SCAN run on rhombohedral Bi1 Sb3 Se3 Te3 [#160] (remark: doubtful: it includes the strain energy of another functional's geometry) finished: enthalpy of formation = -0.18 eV atom⁻¹
PBE0 run on tetragonal Al2 Ga1 Sb3 [#119] finished: calculated minimum vertical band gap = 2.052 eV